r²SCAN gives Ca₂Ni₃P₄Zn (P-4m2) a mean net atomic charge of Ca from Bader analysis of 1.40 e, a mean net atomic charge of Ni from Bader analysis of -0.06 e, a mean net atomic charge of Zn from Bader analysis of 0.51 e and a mean net atomic charge of P from Bader analysis of -0.79 e.
r²SCAN predicts that PdZnZr (Cmcm) has a mean net atomic charge of Zr from Bader analysis of 1.64 e, a mean net atomic charge of Pd from Bader analysis of -1.47 e and a mean net atomic charge of Zn from Bader analysis of -0.16 e.
r²SCAN gives CoIrSb₂Ti₂ (Pm) a mean net atomic charge of Ti from Bader analysis of 1.45 e, a mean net atomic charge of Co from Bader analysis of -0.92 e, a mean net atomic charge of Ir from Bader analysis of -1.68 e and a mean net atomic charge of Sb from Bader analysis of -0.15 e.
r²SCAN gives ScNiGa4 (Cmcm) a mean net atomic charge of Sc from Bader analysis of 1.53 e, a mean net atomic charge of Ni from Bader analysis of -0.81 e and a mean net atomic charge of Ga from Bader analysis of -0.18 e.
r2SCAN+rVV10 gives BaH₂S₂ (P-3m1) a mean net atomic charge of Ba from Bader analysis of 1.55 e, a mean net atomic charge of H from Bader analysis of -0.03 e and a mean net atomic charge of S from Bader analysis of -0.75 e.
r2SCAN+U+rVV10 gives C₂H₁₄Mn₂N₂O₁₀P₂ (P1) a mean net atomic charge of N from Bader analysis of -1.20 e, a mean net atomic charge of H from Bader analysis of 0.42 e, a mean net atomic charge of Mn from Bader analysis of 1.59 e, a mean net atomic charge of C from Bader analysis of 0.31 e, a mean net atomic charge of P from Bader analysis of 3.86 e and a mean net atomic charge of O from Bader analysis of -1.50 e.
r²SCAN predicts that SSc (P6₃/mmc) has a mean net atomic charge of Sc from Bader analysis of 1.58 e and a mean net atomic charge of S from Bader analysis of -1.58 e.
r²SCAN gives Al₄Ga₄La₃ (Immm) a mean net atomic charge of La from Bader analysis of 1.38 e, a mean net atomic charge of Ga from Bader analysis of -1.78 e and a mean net atomic charge of Al from Bader analysis of 0.74 e.
r²SCAN predicts that Al₄Sc₄Y₅ (C2/m) has a mean net atomic charge of Y from Bader analysis of 1.19 e, a mean net atomic charge of Sc from Bader analysis of 1.00 e and a mean net atomic charge of Al from Bader analysis of -2.49 e.
r2SCAN+rVV10 predicts that Sb₁₀Sr₁₁ (I4/mmm) has a mean net atomic charge of Sr from Bader analysis of 1.38 e and a mean net atomic charge of Sb from Bader analysis of -1.51 e.
r²SCAN predicts that Co₅Si (Cmmm) has a mean net atomic charge of Co from Bader analysis of -0.05 e and a mean net atomic charge of Si from Bader analysis of 0.27 e.
r²SCAN gives BiK₂O₈PW (Ibca) a mean net atomic charge of K from Bader analysis of 0.89 e, a mean net atomic charge of Bi from Bader analysis of 2.15 e, a mean net atomic charge of W from Bader analysis of 2.91 e, a mean net atomic charge of P from Bader analysis of 3.86 e and a mean net atomic charge of O from Bader analysis of -1.34 e.
r2SCAN+rVV10 gives Ba₂ClN (R-3m) a mean net atomic charge of Ba from Bader analysis of 1.36 e, a mean net atomic charge of N from Bader analysis of -1.86 e and a mean net atomic charge of Cl from Bader analysis of -0.85 e.
r2SCAN+rVV10 gives Ag₃Te₂ (P4mm) a mean net atomic charge of Ag from Bader analysis of 0.15 e and a mean net atomic charge of Te from Bader analysis of -0.22 e.
r²SCAN predicts that Be₂Cl₆GaNa (C2/c) has a mean net atomic charge of Na from Bader analysis of 0.89 e, a mean net atomic charge of Be from Bader analysis of 1.73 e, a mean net atomic charge of Ga from Bader analysis of 0.78 e and a mean net atomic charge of Cl from Bader analysis of -0.85 e.
r2SCAN+rVV10 predicts that BaSb₂Zn (Pnma) has a mean net atomic charge of Ba from Bader analysis of 1.28 e, a mean net atomic charge of Zn from Bader analysis of 0.29 e and a mean net atomic charge of Sb from Bader analysis of -0.79 e.
r²SCAN predicts that TiVAl6 (P4/mmm) has a mean net atomic charge of Ti from Bader analysis of 0.87 e, a mean net atomic charge of V from Bader analysis of 0.29 e and a mean net atomic charge of Al from Bader analysis of -0.19 e.
r2SCAN+U gives CrO₆TlW (P312) a mean net atomic charge of Tl from Bader analysis of 1.78 e, a mean net atomic charge of Cr from Bader analysis of 1.89 e, a mean net atomic charge of W from Bader analysis of 3.21 e and a mean net atomic charge of O from Bader analysis of -1.15 e.
r²SCAN predicts that NaYSiO4 (Pnma) has a mean net atomic charge of Na from Bader analysis of 0.88 e, a mean net atomic charge of Y from Bader analysis of 2.30 e, a mean net atomic charge of Si from Bader analysis of 3.30 e and a mean net atomic charge of O from Bader analysis of -1.62 e.
r²SCAN gives BiPd₂Y₅ (I4/mcm) a mean net atomic charge of Y from Bader analysis of 1.40 e, a mean net atomic charge of Pd from Bader analysis of -2.31 e and a mean net atomic charge of Bi from Bader analysis of -2.14 e.
r²SCAN predicts that SrMn2B6 (Immm) has a mean net atomic charge of Sr from Bader analysis of 1.33 e, a mean net atomic charge of Mn from Bader analysis of 0.81 e and a mean net atomic charge of B from Bader analysis of -0.49 e.
r²SCAN predicts that BaEuZn2O2Se2 (P3m1) has a mean net atomic charge of Ba from Bader analysis of 1.50 e, a mean net atomic charge of Eu from Bader analysis of 1.57 e, a mean net atomic charge of Zn from Bader analysis of 0.92 e, a mean net atomic charge of O from Bader analysis of -1.38 e and a mean net atomic charge of Se from Bader analysis of -1.07 e.
r2SCAN+rVV10 gives NbPS₆ (I4₁/acd) a mean net atomic charge of Nb from Bader analysis of 1.96 e, a mean net atomic charge of P from Bader analysis of 1.65 e and a mean net atomic charge of S from Bader analysis of -0.60 e.
r²SCAN gives Y2MgFe2 (P4/mbm) a mean net atomic charge of Y from Bader analysis of 1.40 e, a mean net atomic charge of Mg from Bader analysis of 1.03 e and a mean net atomic charge of Fe from Bader analysis of -1.91 e.